First-principles data

Crystal	Symmetry	Method	Remark	Result
SrCaTi4O10	P1, #1	WC	doubtful	orientationally averaged effective hole mass (harmonic average) 4.235 m₀
ordered Mg0.5Zn0.5O	R3m, #160	r2SCAN+D4	doubtful: it includes the strain energy of another functional's geometry	formation energy -2.31 eV per atom
BaAg2	Cmmm, #65	HSE06	-	density of states within about 0.4 eV of the Fermi energy 0.357 states/eV per atom
ordered TiSe1.25S0.75	Pm, #6	rev-vdW-DF2	-	density of states within about 0.4 eV of the Fermi energy 0.314 states/eV per atom